Relaxed structures from a DFT study of one NO molecule in amorphous SiO2 of ordinary density, built by bond switching

They can include metastable forms, forms that only their symmetry keeps from distorting, and reference structures, such as a clean host or a free molecule. Many lattices were held, and may come from another functional. Learned potentials proposed many of the starting structures, and made any amorphous part.

A cell of the film with one added NO (1 N, 73 O and 36 Si atoms, net moment 1 μB), relaxed in r2SCAN+rVV10:
110
Lattice="12.2998 -0.1893 0.2126 -0.1886 11.4573 0.0332 0.2144 0.0324 11.7593" pbc="T T T"
O 7.037 3.082 0.255
Si 1.794 5.138 0.373
O 5.403 11.351 0.373
O 2.47 6.593 0.57
O 6.718 9.038 0.633
O 8.166 -0.073 0.683
Si 9.778 -0.101 0.73
O 10.028 9.833 0.984
O 0.337 5.033 1.114
Si 6.123 7.587 1.075
Si 6.618 10.6 1.1
O 2.804 4.09 1.153
Si 10.551 8.326 1.152
O 4.619 7.783 1.623
Si 1.159 9.272 1.574
O 10.335 0.772 1.937
Si 3.169 7.163 1.924
O 12.001 8.386 1.869
O 9.572 7.52 2.138
O 1.221 10.794 2.145
O 7.022 6.992 2.278
O 2.217 8.374 2.416
O 6.282 10.658 2.677
O 11.311 3.007 2.777
Si 2.888 4.333 2.775
Si 12.267 4.292 2.817
O 3.287 5.91 2.973
Si 8.299 7.514 3.13
Si 10.941 1.499 3.218
O 1.373 4.067 3.304
Si 1.272 0.027 3.581
O 3.796 3.308 3.626
O 11.606 5.445 3.736
O 8.019 9.004 3.724
O 12.221 0.72 3.811
O 2.5 1.013 3.968
Si 6.869 10.093 4.071
O 9.789 1.511 4.323
O 8.56 6.528 4.367
O 1.01 10.24 4.637
Si 3.233 2.244 4.737
O 0.629 7.591 4.67
O 7.535 11.341 4.845
O 5.66 9.369 4.887
O 3.031 8.509 5.134
Si 12.045 6.088 5.162
Si 8.534 1.206 5.259
O 7.6 2.548 5.275
Si 1.433 8.836 5.305
O 4.502 1.686 5.595
O 2.211 3.009 5.739
O 0.611 5.204 5.8
Si 4.331 9.214 5.801
Si 9.102 6.294 5.869
O 10.701 6.521 5.956
O 8.824 4.74 6.229
O 3.78 10.677 6.184
Si 7.606 3.698 6.422
O 6.246 4.546 6.542
Si 1.138 3.889 6.563
Si 4.633 0.548 6.748
O 9.121 1.002 6.759
O 0.98 8.976 6.85
O 8.342 7.318 6.875
O 6.167 0.208 7.21
O 12.161 2.754 7.168
O 4.707 8.425 7.167
O 4.304 5.858 7.488
O 7.726 2.941 7.856
Si 5.372 4.731 7.891
O 7.672 9.659 7.946
O 3.749 0.963 8.037
O 1.822 4.35 7.966
Si 4.036 7.306 8.137
Si 8.745 1.729 8.169
O 4.667 3.35 8.246
Si 8.285 8.177 8.247
O 2.456 7.408 8.297
Si 1.282 8.495 8.351
Si 6.818 10.94 8.459
Si 11.629 2.239 8.611
O 11.966 0.67 8.814
O 10.047 2.411 8.81
O 9.751 8.123 8.905
O 8.039 0.579 9.058
Si 4.045 2.154 9.096
O 6.166 5.22 9.235
O 12.3 7.589 9.243
O 1.804 9.774 9.182
O 7.349 7.524 9.364
Si 1.61 3.798 9.471
O 4.742 7.391 9.597
O 5.759 10.568 9.63
O 2.661 2.603 9.782
O 12.389 3.066 9.788
Si 10.992 8.271 9.908
Si 6.15 6.669 9.973
O 11.279 9.841 9.976
Si 11.854 -0.1 10.229
O 5.125 1.606 10.172
O 1.865 4.944 10.561
Si 1.96 10.456 10.631
Si 5.137 0.053 10.654
O 0.991 0.128 10.772
O 3.415 11.075 10.785
O 10.667 0.523 11.139
N 7.884 3.312 11.057
O 10.775 7.698 11.417
O 6.326 6.599 11.575
O 1.771 9.334 11.771

A cell of the film with one added NO (1 N, 73 O and 36 Si atoms, net moment 1 μB), relaxed in r2SCAN+rVV10:
110
Lattice="12.2998 -0.1893 0.2126 -0.1886 11.4573 0.0332 0.2144 0.0324 11.7593" pbc="T T T"
Si 1.833 5.107 0.388
O 5.454 11.316 0.383
O 2.508 6.562 0.584
O 6.767 9.004 0.644
O 8.216 -0.104 0.715
Si 9.828 -0.141 0.741
O 10.065 9.787 0.986
O 0.374 5 1.126
Si 6.17 7.552 1.084
Si 6.665 10.564 1.116
O 2.843 4.06 1.167
Si 10.6 8.287 1.167
O 4.665 7.748 1.628
Si 1.203 9.242 1.592
O 10.416 0.721 1.94
Si 3.214 7.133 1.936
O 12.044 8.358 1.894
O 9.618 7.478 2.149
O 1.264 10.765 2.161
O 7.067 6.955 2.288
O 2.265 8.346 2.431
Si 0.005 4.45 2.617
O 6.318 10.616 2.691
O 11.355 2.972 2.793
Si 2.928 4.304 2.789
O 3.332 5.879 2.985
Si 8.344 7.477 3.139
Si 10.992 1.46 3.228
O 1.413 4.041 3.318
Si 1.319 -0.005 3.599
O 3.837 3.278 3.638
O 11.645 5.412 3.749
O 8.064 8.969 3.73
O 12.271 0.691 3.839
O 2.549 0.979 3.983
Si 6.91 10.053 4.084
O 9.824 1.464 4.316
O 8.601 6.497 4.381
O 0.675 7.556 4.681
O 1.058 10.204 4.651
Si 3.278 2.213 4.751
O 5.707 9.324 4.905
O 7.572 11.303 4.858
Si 12.087 6.056 5.175
O 3.077 8.473 5.153
Si 8.577 1.167 5.264
O 7.65 2.513 5.284
Si 1.479 8.8 5.318
O 4.548 1.657 5.609
O 2.255 2.978 5.751
O 0.65 5.169 5.813
Si 4.377 9.177 5.82
Si 9.145 6.263 5.882
O 10.744 6.493 5.968
O 8.87 4.708 6.238
O 3.831 10.644 6.195
Si 7.654 3.663 6.43
Si 1.181 3.856 6.576
O 6.291 4.505 6.55
Si 4.68 0.517 6.761
O 9.174 0.966 6.761
O 8.386 7.285 6.891
O 1.022 8.94 6.862
O 6.214 0.179 7.223
O 12.205 2.718 7.181
O 4.747 8.392 7.189
O 4.353 5.821 7.495
O 7.779 2.906 7.863
Si 5.423 4.696 7.902
O 3.793 0.931 8.048
O 1.863 4.317 7.979
O 7.73 9.635 7.953
Si 4.076 7.264 8.15
Si 8.797 1.692 8.17
O 4.716 3.318 8.265
O 2.494 7.36 8.299
Si 8.327 8.147 8.262
Si 1.324 8.449 8.36
Si 6.867 10.909 8.469
Si 11.675 2.202 8.623
O 12.012 0.633 8.824
O 10.093 2.373 8.824
O 9.787 8.078 8.932
O 0.04 7.731 9.035
O 8.086 0.552 9.068
Si 4.09 2.12 9.11
O 6.224 5.192 9.237
O 1.851 9.722 9.198
O 7.371 7.516 9.372
Si 1.653 3.765 9.484
O 0.131 3.221 9.589
O 4.772 7.343 9.615
O 5.811 10.533 9.64
O 2.705 2.57 9.794
Si 11.038 8.228 9.921
Si 6.192 6.636 9.983
O 11.33 9.798 9.979
Si 11.9 -0.142 10.236
O 5.165 1.567 10.188
O 1.904 4.911 10.575
Si 2.006 10.412 10.643
Si 5.184 0.013 10.665
O 1.039 0.088 10.776
N 9.221 4.88 10.831
O 3.465 11.025 10.796
O 10.709 0.476 11.143
O 10.842 7.655 11.434
O 6.374 6.563 11.584
O 9.738 4.346 11.728
O 1.81 9.298 11.789

A cell of the film with one added NO (1 N, 73 O and 36 Si atoms, net moment 1 μB), relaxed in r2SCAN+rVV10:
110
Lattice="12.2998 -0.1893 0.2126 -0.1886 11.4573 0.0332 0.2144 0.0324 11.7593" pbc="T T T"
O 5.401 11.366 0.328
Si 1.728 5.208 0.376
O 2.372 6.675 0.585
O 6.707 9.062 0.622
Si 9.782 -0.084 0.703
O 8.167 -0.049 0.726
O 2.753 1.409 0.858
N 1.697 1.892 0.944
O 10.028 9.851 0.977
O 0.273 5.061 1.11
Si 6.068 7.625 1.052
Si 10.495 8.326 1.136
Si 6.601 10.624 1.09
O 2.783 4.214 1.165
O 4.559 7.853 1.575
Si 1.07 9.29 1.6
O 10.431 0.813 1.845
Si 3.116 7.238 1.923
O 11.944 8.335 1.858
O 9.487 7.541 2.11
O 1.05 10.799 2.198
O 6.938 7.012 2.269
O 2.171 8.444 2.441
O 6.217 10.674 2.657
O 11.271 3.048 2.82
Si 12.215 4.338 2.822
Si 2.852 4.427 2.792
O 3.265 5.999 2.987
Si 8.223 7.533 3.111
Si 10.894 1.526 3.194
O 1.335 4.161 3.309
Si 1.177 0.068 3.624
O 3.74 3.36 3.613
O 11.541 5.489 3.732
O 7.945 9.021 3.711
O 12.125 0.757 3.897
O 2.415 1.063 3.961
Si 6.786 10.101 4.057
O 9.641 1.493 4.182
O 8.497 6.549 4.346
O 0.548 7.646 4.647
Si 3.169 2.29 4.719
O 0.959 10.298 4.701
O 5.577 9.366 4.863
O 7.433 11.345 4.851
Si 8.451 1.217 5.203
O 7.525 2.562 5.24
Si 11.98 6.135 5.156
O 2.95 8.526 5.151
Si 1.356 8.868 5.32
O 4.439 1.715 5.566
O 2.169 3.075 5.729
O 0.556 5.262 5.803
Si 9.04 6.308 5.846
Si 4.258 9.23 5.797
O 10.634 6.561 5.949
O 8.788 4.744 6.178
O 3.727 10.702 6.168
Si 7.564 3.711 6.385
O 6.214 4.569 6.516
Si 1.093 3.944 6.559
Si 4.574 0.581 6.722
O 9.104 1.043 6.682
O 8.263 7.307 6.865
O 0.883 8.964 6.862
O 6.11 0.247 7.185
O 12.124 2.795 7.152
O 4.63 8.443 7.166
O 4.268 5.862 7.454
O 7.704 2.958 7.817
Si 5.348 4.752 7.869
O 7.636 9.687 7.87
O 3.685 0.999 8.007
O 1.772 4.394 7.968
Si 8.727 1.744 8.106
Si 3.964 7.298 8.11
O 4.661 3.364 8.237
O 2.376 7.352 8.24
Si 8.216 8.2 8.215
Si 1.207 8.439 8.342
Si 6.785 10.962 8.406
Si 11.601 2.254 8.588
O 11.935 0.68 8.763
O 10.016 2.419 8.778
O 9.676 8.13 8.887
O 8.021 0.593 8.993
Si 4.009 2.176 9.076
O 6.144 5.265 9.201
O 12.222 7.535 9.234
O 1.767 9.686 9.192
O 7.249 7.606 9.34
Si 1.569 3.832 9.472
O 4.647 7.384 9.582
O 5.753 10.572 9.591
O 2.64 2.653 9.77
O 12.357 3.068 9.778
Si 6.081 6.708 9.949
Si 10.927 8.262 9.881
O 11.267 9.824 9.91
O 5.072 1.592 10.146
Si 11.828 -0.112 10.166
Si 5.113 0.038 10.616
O 1.81 4.981 10.566
Si 1.93 10.423 10.607
O 0.976 0.12 10.693
O 3.409 10.995 10.726
O 10.63 0.493 11.072
O 10.699 7.711 11.396
O 6.267 6.64 11.55
O 1.705 9.38 11.807

A cell of the film with one added NO (1 N, 73 O and 36 Si atoms, net moment 1 μB), relaxed in r2SCAN+rVV10:
110
Lattice="11.4736 -0.0579 0.1384 -0.0578 11.8644 0.1829 0.1383 0.1832 11.6445" pbc="T T T"
N 1.642 5.316 0.222
O 4.322 7.309 0.32
O 5.994 10.323 0.284
O 9.343 9.671 0.508
Si 4.936 3.146 0.727
O 6.516 2.854 0.789
O 9.526 4.347 0.752
Si 0.62 1.036 0.885
O 11.329 2.388 0.91
O 11.01 11.611 0.982
O 8.812 1.815 1.076
O 1.476 4.923 1.307
O 4.757 4.62 1.382
Si 9.928 2.945 1.47
O 4.114 2.04 1.595
O 2.145 8.279 1.582
Si 3.706 7.873 1.687
Si 10.223 10.375 1.655
Si 5.703 10.218 1.865
O 4.488 9.207 2.131
O 11.259 9.269 2.21
O 1.276 0.833 2.329
O 5.374 11.696 2.388
Si 1.192 8.926 2.728
O 6.953 9.639 2.694
Si 4.621 1.074 2.803
Si 4.858 5.409 2.804
O 3.862 6.675 2.772
O 9.248 10.866 2.867
O 10.145 3.206 3.035
O 6.35 5.994 3.18
O 1.9 10.249 3.335
O 3.406 0.533 3.719
O 5.633 1.938 3.706
O 8.914 5.415 3.72
Si 8.158 9.972 3.688
Si 1.857 11.824 3.704
O 1.008 7.794 3.858
O 4.466 4.345 3.98
Si 10.113 4.394 4.115
O 8.889 8.585 4.141
O 11.469 5.28 4.204
Si 7.415 5.477 4.297
Si 5.506 3.263 4.614
O 6.96 3.963 4.67
O 1.039 0.17 4.857
Si 0.409 6.689 4.856
O 7.635 10.648 5.089
O 10.819 9.919 5.278
O 9.858 3.642 5.515
Si 9.805 8.657 5.487
O 9.995 0.54 5.658
O 7.469 6.298 5.709
O 10.566 7.267 5.723
O 1.448 6.345 6.025
Si 11.188 11.353 5.954
O 5.05 2.8 6.087
O 7.436 1.758 6.358
Si 8.847 1.016 6.727
O 8.846 9.01 6.748
Si 7.761 10.208 6.675
O 5.335 0.287 6.83
Si 5.927 1.776 6.981
Si 9.801 3.638 7.12
Si 7.484 5.77 7.25
O 3.661 6.336 7.339
O 6.352 9.78 7.332
O 0.119 11.077 7.337
Si 2.079 6.656 7.466
O 8.609 4.643 7.552
O 6.025 5.156 7.565
O 8.307 11.471 7.551
O 9.552 2.125 7.673
O 11.249 4.074 7.663
O 3.795 10.185 7.741
O 1.972 8.225 7.847
Si 5.253 10.83 7.931
Si 4.609 5.434 8.271
O 7.738 6.989 8.262
O 5.752 2.216 8.547
O 3.866 4.035 8.504
O 1.381 5.79 8.654
Si 2.832 9.306 8.691
Si 0.411 11.115 8.918
Si 0.387 4.547 8.963
O 0.663 0.811 9.099
O 3.209 1.648 9.197
Si 4.401 2.741 9.296
O 1.746 10.3 9.356
O 5.603 11.229 9.471
O 1.178 3.319 9.665
O 4.798 6.142 9.712
O 3.843 8.609 9.749
Si 1.714 1.793 9.818
Si 7.865 7.286 9.842
O 10.649 10.408 9.841
O 10.578 4.926 9.993
O 9.113 8.271 10.09
O 8.053 10.635 10.114
O 6.474 7.984 10.339
Si 4.896 7.583 10.428
O 8.451 3.28 10.48
Si 9.35 9.798 10.544
O 8.18 5.905 10.637
Si 6.71 11.313 10.654
O 4.629 3.191 10.829
Si 9.22 4.687 10.836
O 7.157 0.963 10.914
O 1.862 1.306 11.359
Si 7.799 2.272 11.597

A cell of the film with one added NO (1 N, 73 O and 36 Si atoms, net moment 1 μB), relaxed in r2SCAN+rVV10:
110
Lattice="11.4736 -0.0579 0.1384 -0.0578 11.8644 0.1829 0.1383 0.1832 11.6445" pbc="T T T"
O 1.546 5.347 0.162
O 4.293 7.287 0.316
O 6.007 10.324 0.284
O 9.347 9.665 0.511
Si 4.934 3.151 0.722
O 6.516 2.868 0.777
O 9.523 4.349 0.759
Si 0.616 1.037 0.887
O 11.318 2.385 0.899
O 11.01 11.608 0.987
O 8.803 1.818 1.086
N 1.606 4.97 1.264
O 4.75 4.624 1.382
Si 9.925 2.945 1.472
O 4.117 2.044 1.589
O 2.139 8.278 1.593
Si 3.698 7.868 1.687
Si 10.221 10.373 1.661
Si 5.701 10.218 1.862
O 4.485 9.205 2.11
O 11.255 9.271 2.225
O 1.267 0.844 2.335
O 5.365 11.695 2.383
Si 1.192 8.932 2.737
O 6.944 9.639 2.703
Si 4.619 1.077 2.799
Si 4.86 5.412 2.806
O 3.877 6.687 2.785
O 9.24 10.867 2.866
O 10.153 3.207 3.036
O 6.358 5.987 3.176
O 1.902 10.259 3.333
O 3.403 0.545 3.718
O 5.637 1.938 3.7
O 8.918 5.414 3.719
Si 8.153 9.973 3.692
Si 1.854 11.833 3.705
O 1.016 7.806 3.875
O 4.471 4.344 3.98
Si 10.119 4.397 4.113
O 8.886 8.586 4.143
O 11.474 5.289 4.191
Si 7.419 5.473 4.296
Si 5.51 3.26 4.612
O 6.965 3.959 4.671
O 1.04 0.171 4.862
Si 0.41 6.692 4.858
O 7.635 10.65 5.094
O 10.819 9.919 5.278
O 9.868 3.65 5.516
Si 9.805 8.658 5.487
O 9.996 0.541 5.659
O 7.469 6.296 5.708
O 10.563 7.266 5.721
O 1.44 6.335 6.031
Si 11.188 11.353 5.955
O 5.052 2.795 6.083
O 7.437 1.757 6.361
Si 8.849 1.016 6.729
Si 7.763 10.208 6.679
O 5.337 0.284 6.831
O 8.848 9.009 6.751
Si 5.928 1.774 6.981
Si 9.803 3.642 7.12
Si 7.481 5.769 7.249
O 3.661 6.332 7.334
O 6.356 9.778 7.338
O 0.118 11.075 7.338
Si 2.079 6.651 7.468
O 8.609 4.645 7.552
O 6.024 5.15 7.562
O 8.311 11.472 7.554
O 9.555 2.128 7.671
O 11.247 4.08 7.669
O 3.798 10.182 7.742
O 1.972 8.222 7.845
Si 5.255 10.828 7.934
Si 4.605 5.427 8.265
O 7.727 6.988 8.265
O 5.75 2.215 8.546
O 3.861 4.027 8.495
O 1.39 5.786 8.661
Si 2.833 9.302 8.689
Si 0.411 11.108 8.919
Si 0.391 4.545 8.968
O 0.661 0.803 9.106
O 3.209 1.641 9.201
Si 4.397 2.737 9.294
O 1.749 10.296 9.354
O 5.607 11.228 9.473
O 1.178 3.31 9.66
O 4.788 6.131 9.71
O 3.842 8.603 9.747
Si 1.713 1.787 9.822
Si 7.857 7.281 9.846
O 10.653 10.394 9.842
O 10.59 4.93 10.005
O 9.101 8.271 10.093
O 8.062 10.644 10.116
Si 4.886 7.57 10.43
O 6.465 7.97 10.351
O 8.465 3.276 10.48
Si 9.35 9.795 10.548
O 8.181 5.899 10.635
Si 6.715 11.316 10.655
O 4.623 3.198 10.825
Si 9.227 4.687 10.84
O 7.155 0.968 10.915
O 1.861 1.303 11.364
Si 7.8 2.276 11.596

A cell of the film with one added NO (1 N, 73 O and 36 Si atoms, net moment 1 μB), relaxed in r2SCAN+rVV10:
110
Lattice="11.4736 -0.0579 0.1384 -0.0578 11.8644 0.1829 0.1383 0.1832 11.6445" pbc="T T T"
O 4.308 7.303 0.305
O 5.999 10.325 0.274
O 9.345 9.679 0.497
Si 4.945 3.145 0.731
O 6.526 2.853 0.801
O 9.516 4.346 0.769
Si 0.622 1.043 0.883
O 11.34 2.403 0.923
O 11.003 11.623 0.988
O 8.823 1.808 1.071
O 4.763 4.62 1.384
Si 9.93 2.942 1.477
O 4.12 2.039 1.595
O 2.138 8.268 1.575
Si 3.7 7.87 1.675
Si 10.22 10.378 1.651
Si 5.701 10.216 1.854
O 4.481 9.209 2.109
O 11.255 9.27 2.203
O 1.29 0.83 2.32
O 5.383 11.696 2.379
Si 1.187 8.918 2.718
O 6.945 9.629 2.687
Si 4.625 1.069 2.8
Si 4.868 5.415 2.803
O 3.869 6.679 2.766
O 9.24 10.86 2.861
O 10.139 3.195 3.045
O 6.36 6.001 3.176
O 1.903 10.238 3.319
O 3.416 0.511 3.713
O 5.632 1.934 3.708
O 8.925 5.42 3.712
Si 8.151 9.965 3.681
Si 1.865 11.81 3.688
O 1.004 7.796 3.86
O 4.478 4.354 3.982
Si 10.118 4.393 4.114
O 8.879 8.576 4.133
O 11.476 5.279 4.189
Si 7.427 5.478 4.288
Si 5.519 3.266 4.607
O 6.976 3.96 4.648
O 1.041 0.147 4.841
Si 0.405 6.685 4.851
O 7.631 10.645 5.081
O 10.81 9.907 5.269
N 1.773 2.853 5.383
O 9.856 3.655 5.519
Si 9.795 8.646 5.479
O 10.004 0.538 5.649
O 7.478 6.292 5.705
O 10.557 7.256 5.715
Si 11.187 11.339 5.942
O 1.437 6.337 6.027
O 5.074 2.817 6.086
O 7.449 1.76 6.356
O 2.112 2.658 6.48
Si 8.858 1.014 6.72
O 8.837 9.002 6.74
Si 7.759 10.207 6.667
O 5.34 0.299 6.822
Si 5.94 1.784 6.979
Si 9.793 3.642 7.122
Si 7.481 5.769 7.247
O 3.653 6.325 7.327
O 6.349 9.788 7.328
O 0.125 11.066 7.323
Si 2.075 6.655 7.465
O 8.316 11.468 7.54
O 8.591 4.631 7.559
O 6.019 5.163 7.552
O 9.568 2.121 7.666
O 11.226 4.105 7.674
O 3.792 10.2 7.732
O 1.98 8.227 7.838
Si 5.252 10.842 7.924
Si 4.607 5.435 8.264
O 7.738 6.986 8.262
O 5.765 2.222 8.544
O 3.873 4.034 8.51
O 1.384 5.795 8.663
Si 2.837 9.312 8.681
Si 0.417 11.118 8.905
Si 0.387 4.551 8.968
O 0.68 0.816 9.069
O 3.226 1.647 9.209
Si 4.414 2.741 9.299
O 1.745 10.296 9.35
O 5.604 11.239 9.465
O 1.182 3.318 9.653
O 4.797 6.151 9.7
O 3.854 8.62 9.735
Si 1.722 1.795 9.806
Si 7.871 7.29 9.84
O 10.65 10.425 9.832
O 10.598 4.931 10.025
O 9.117 8.282 10.076
O 8.055 10.645 10.103
O 6.48 7.985 10.341
Si 4.9 7.589 10.419
O 8.456 3.288 10.485
Si 9.352 9.808 10.534
O 8.193 5.914 10.641
Si 6.712 11.32 10.647
O 4.652 3.194 10.83
O 7.159 0.969 10.911
Si 9.227 4.693 10.85
O 1.851 1.301 11.346
Si 7.805 2.274 11.599

A cell of the film with one added NO (1 N, 73 O and 36 Si atoms, net moment 1 μB), relaxed in r2SCAN+rVV10:
110
Lattice="11.4736 -0.0579 0.1384 -0.0578 11.8644 0.1829 0.1383 0.1832 11.6445" pbc="T T T"
O 4.303 7.284 0.305
O 5.983 10.331 0.276
O 9.35 9.686 0.503
Si 4.949 3.132 0.73
O 6.533 2.853 0.793
O 9.529 4.347 0.752
Si 0.632 1.048 0.892
O 11.349 2.406 0.924
O 11.018 11.625 0.996
O 8.831 1.811 1.068
O 4.761 4.606 1.384
Si 9.937 2.947 1.471
O 4.136 2.019 1.593
O 2.144 8.279 1.577
Si 3.699 7.858 1.673
Si 10.228 10.383 1.657
Si 5.707 10.204 1.859
O 4.499 9.182 2.116
O 11.259 9.271 2.206
O 1.296 0.848 2.332
O 5.383 11.673 2.41
Si 1.194 8.928 2.722
O 6.969 9.62 2.665
Si 4.633 1.06 2.811
Si 4.86 5.402 2.803
O 3.856 6.662 2.762
O 9.249 10.865 2.868
O 10.14 3.208 3.038
O 6.345 5.999 3.186
O 1.902 10.255 3.318
O 3.416 0.528 3.729
O 5.643 1.932 3.711
O 8.912 5.421 3.706
Si 8.157 9.962 3.678
Si 1.866 11.824 3.703
O 1.014 7.802 3.861
O 4.467 4.338 3.978
Si 10.11 4.403 4.111
O 8.893 8.579 4.132
O 11.47 5.286 4.191
Si 7.418 5.481 4.296
Si 5.511 3.261 4.613
O 6.962 3.966 4.665
O 1.041 0.164 4.853
Si 0.412 6.692 4.851
N 5.007 8.309 5.149
O 7.626 10.641 5.074
O 3.902 8.661 5.266
O 10.816 9.914 5.278
O 9.851 3.661 5.515
Si 9.802 8.652 5.482
O 9.997 0.536 5.653
O 7.495 6.291 5.712
O 10.568 7.265 5.721
Si 11.19 11.349 5.95
O 1.446 6.339 6.022
O 5.053 2.804 6.086
O 7.437 1.757 6.348
Si 8.846 1.011 6.718
O 8.835 9.005 6.739
Si 7.751 10.203 6.66
O 5.333 0.291 6.822
Si 5.931 1.778 6.976
Si 9.8 3.638 7.119
Si 7.491 5.768 7.252
O 3.663 6.321 7.33
O 6.34 9.782 7.324
O 0.124 11.074 7.332
Si 2.083 6.651 7.461
O 8.299 11.466 7.537
O 8.614 4.642 7.57
O 6.032 5.151 7.554
O 9.552 2.12 7.664
O 11.25 4.067 7.66
O 3.789 10.199 7.749
O 1.981 8.218 7.849
Si 5.25 10.84 7.931
Si 4.616 5.426 8.261
O 7.733 6.99 8.265
O 5.763 2.213 8.543
O 3.876 4.027 8.506
O 1.388 5.784 8.653
Si 2.834 9.304 8.693
Si 0.414 11.114 8.914
Si 0.394 4.539 8.956
O 0.674 0.809 9.094
O 3.221 1.641 9.2
Si 4.412 2.734 9.297
O 1.741 10.289 9.359
O 5.607 11.239 9.467
O 1.187 3.313 9.657
O 4.806 6.141 9.698
O 3.854 8.611 9.743
Si 1.724 1.79 9.816
Si 7.87 7.286 9.845
O 10.645 10.416 9.833
O 10.596 4.923 10
O 9.117 8.274 10.091
O 8.05 10.633 10.109
Si 4.901 7.578 10.421
O 6.479 7.98 10.351
O 8.463 3.279 10.476
Si 9.351 9.803 10.541
O 8.192 5.905 10.635
Si 6.712 11.317 10.652
O 4.648 3.179 10.83
Si 9.231 4.686 10.835
O 7.167 0.964 10.913
O 1.866 1.305 11.358
Si 7.813 2.272 11.595

A cell of the film with one added NO (1 N, 73 O and 36 Si atoms, net moment 1 μB), relaxed in r2SCAN+rVV10:
110
Lattice="11.4736 -0.0579 0.1384 -0.0578 11.8644 0.1829 0.1383 0.1832 11.6445" pbc="T T T"
O 4.286 7.276 0.3
O 6.01 10.322 0.285
O 9.337 9.694 0.502
Si 4.947 3.137 0.726
O 6.53 2.856 0.788
O 9.522 4.353 0.752
Si 0.623 1.053 0.894
O 11.341 2.412 0.915
O 11.008 11.628 1.01
O 8.826 1.816 1.073
O 4.761 4.61 1.383
Si 9.933 2.954 1.47
O 4.131 2.025 1.588
O 2.133 8.278 1.575
Si 3.687 7.856 1.668
Si 10.214 10.383 1.661
Si 5.704 10.2 1.862
O 4.489 9.182 2.1
O 11.243 9.265 2.204
O 1.286 0.87 2.337
O 5.371 11.673 2.397
Si 1.183 8.933 2.717
O 6.946 9.617 2.699
Si 4.629 1.063 2.803
Si 4.854 5.403 2.803
O 3.845 6.662 2.76
O 9.233 10.861 2.871
O 10.14 3.216 3.036
O 6.337 6.004 3.19
O 1.886 10.27 3.294
O 3.412 0.532 3.722
O 5.642 1.931 3.703
O 8.907 5.427 3.706
Si 8.148 9.961 3.693
Si 1.859 11.834 3.696
O 1.012 7.813 3.863
O 4.464 4.336 3.977
Si 10.109 4.412 4.107
O 8.885 8.578 4.147
O 11.468 5.297 4.183
Si 7.413 5.482 4.295
Si 5.51 3.257 4.609
O 6.961 3.965 4.66
Si 0.413 6.698 4.849
O 1.046 0.165 4.855
O 7.626 10.639 5.095
O 5.088 8.254 5.225
N 3.964 8.561 5.214
O 10.816 9.921 5.271
O 9.853 3.67 5.511
Si 9.807 8.657 5.488
O 10.002 0.545 5.649
O 7.484 6.293 5.711
O 10.571 7.269 5.724
Si 11.191 11.353 5.947
O 1.447 6.337 6.019
O 5.055 2.795 6.081
O 7.441 1.76 6.349
Si 8.854 1.02 6.718
Si 7.767 10.208 6.681
O 5.344 0.284 6.829
O 8.852 9.01 6.753
Si 5.935 1.775 6.976
Si 9.803 3.649 7.116
Si 7.487 5.771 7.252
O 3.664 6.315 7.325
O 0.118 11.072 7.33
O 6.365 9.784 7.357
Si 2.086 6.648 7.455
O 8.317 11.477 7.546
O 8.617 4.652 7.567
O 6.032 5.143 7.556
O 9.557 2.132 7.661
O 11.253 4.077 7.657
O 3.805 10.182 7.733
O 1.983 8.216 7.845
Si 5.26 10.835 7.941
Si 4.614 5.42 8.259
O 7.722 6.995 8.265
O 5.762 2.212 8.542
O 3.872 4.022 8.501
O 1.393 5.785 8.652
Si 2.84 9.302 8.683
Si 0.416 11.112 8.91
Si 0.397 4.541 8.955
O 0.673 0.807 9.09
O 3.22 1.637 9.205
Si 4.411 2.731 9.296
O 1.752 10.295 9.345
O 5.599 11.238 9.481
O 1.188 3.312 9.653
O 4.803 6.138 9.695
O 3.856 8.611 9.739
Si 1.721 1.787 9.817
Si 7.865 7.287 9.845
O 10.655 10.408 9.839
O 10.599 4.923 10
O 9.112 8.275 10.092
O 8.053 10.636 10.098
Si 4.896 7.573 10.421
O 6.475 7.974 10.359
O 8.465 3.279 10.475
Si 9.35 9.804 10.539
O 8.191 5.903 10.627
Si 6.717 11.315 10.655
O 4.647 3.186 10.826
Si 9.232 4.687 10.832
O 7.169 0.963 10.915
O 1.856 1.301 11.358
Si 7.812 2.273 11.595
